According to DFT (PBE), an atomically thin sheet of Mo₂SSe₃ (remark: doubtful) has an electron affinity (EA) of 3.82 eV.